rev-vdW-DF2 run on YGaSe3 (R3m) (remark: doubtful: the gap is so narrow that the bands may be inverted) finished: conduction-band effective mass = 0.15 mₑ
PBEsol run on RbK2ScCl6 (R-3) (remark: doubtful) finished: conduction-band effective mass = 5.30 mₑ
PBEsol+D3(BJ) run on KTlS2 (P-6m2) finished: conduction-band effective mass = 0.33 mₑ
PBEsol run on Sr4AsBiO (I4mm) finished: conduction-band effective mass = 0.22 mₑ
PBEsol+SOC run on Na3ClBr2 (P-3m1) finished: conduction-band effective mass = 0.33 mₑ
rev-vdW-DF2 run on Cs2KIn2I5 (C2/m) finished: conduction-band effective mass = 0.74 mₑ
AM05 run on Al5As4Sb (I-4m2) finished: conduction-band effective mass = 0.35 mₑ
HSE06 run on Ba3TiZr2O9 (P-3m1) finished: conduction-band effective mass = 0.60 mₑ
HSE06 run on BaPb3SbSe2Br (Immm) finished: conduction-band effective mass = 0.18 mₑ
rVV10 run on Si5GeP6 (Cm) (remark: doubtful: the gap is so narrow that the bands may be inverted) finished: conduction-band effective mass = 0.27 mₑ
PBEsol run on Mg5ZnSSe2Te3 (Pm) finished: conduction-band effective mass = 0.18 mₑ
PBEsol run on Mg3CdSTe3 (R3m) finished: conduction-band effective mass = 0.17 mₑ
r2SCAN run on HfPt2S4Se2 (P-3m1) finished: conduction-band effective mass = 0.63 mₑ
BLYP run on Sb2O2S (Pnnm) finished: conduction-band effective mass = 0.25 mₑ
TASK run on half-Heusler VCoSn finished: conduction-band effective mass = 0.49 mₑ
HSE06 run on Cs3LaY2S6 (Cm) (remark: doubtful) finished: conduction-band effective mass = 0.56 mₑ